DFT results

Formula & Symmetry & Case & Method & Remark & γ_surf [J/m2] \\
\hline
thorium digermanide (ThGe2) & Cmcm, no. 63 & (1 1 1)-oriented surface & r²SCAN & - & 0.9 \\
BaZnTe2O7(0 1 0) slab & Ama2, no. 40 & - & r²SCAN & - & 0.5 \\
Y3GaN & Pm-3m & (100) surface & r²SCAN & - & 1.1 \\
HfTiN(01-13) slab & P3m1, no. 156 & - & r²SCAN & - & 2.2 \\
Cs2Zn3S4 & Ibam & (001) surface & r²SCAN & may be polar & 1.1 \\
KCrSnS4(0 0 1) slab & Pm, no. 6 & - & r²SCAN & - & 0.3 \\
calcio-olivine (dicalcium silicate) & - & (1 2 1)-oriented surface & r²SCAN & - & 1.2 \\
Ba4TiNb9O18(0 0 1) slab & P4/mmm, no. 123 & - & r²SCAN & - & 1.0 \\
Cu2HgGeTeSe3(0 0 1) slab & Cm, no. 8 & - & r²SCAN & - & 0.3 \\
Rb2S & Pnma & (102) surface & r2SCAN+rVV10 & - & 0.4 \\
LaPd5(21-30) slab & P6/mmm, no. 191 & - & PBEsol & - & 1.6 \\
ordered Sn0.5Ge0.5O2(3 3 1) slab & Cmmm, no. 65 & - & r2SCAN+rVV10 & - & 1.6 \\